Computed values

Calculations on a neutral Ti vacancy in orthorhombic Mg2TiO4 (Pbam) (28-site supercell) with r2SCAN yield an average displacement of first-nearest-neighbor atoms away from the defect site of 0.246 angstrom and a maximum host-atom displacement of 0.278 angstrom. With PBEsol, we obtain for substitutional Au on the Pd site in orthorhombic BaPdAgSn2 (Cmme) (substitution level 1/6) a density of states within about 0.4 eV of the Fermi energy of 0.494 states/eV per atom. With PBEsol, we obtain for the rhombohedral AgSn2Sb(11-20) surface (R-3m) (d_slab = 4.2 Å) a surface energy per unit area of 0.48 J/m^2. Calculations on substitutional Li on the Cu site (4-fold site) in orthorhombic Y2Cu3GaGe4 (C222) (substitution level 1/9) with r2SCAN yield a density of states within about 0.4 eV of the Fermi energy of 0.196 states/eV per atom.